| crystal | system | functional | remark | harmonic wavenumber (intensity-weighted mean) [cm-1] |
|---|---|---|---|---|
| hydroxylated (101) face of α-cristobalite SiO₂ with 4.9 OH nm⁻² present as single silanols | band of the rock of CH3 bonded to N (mixed with the antisymmetric N-C stretch of CH3 bonded to N; the 4th highest in wavenumber of 4 such; 4 modes per cell) at the reacting site after the step O-H* + SiMe2(NMe2)2 → O-SiMe(NMe2)2* + CH4, A_cell = 1.6 nm² | DFT-PBEsol | such values missed their lab check in r2SCAN+rVV10; the product may have lower forms | 1062 |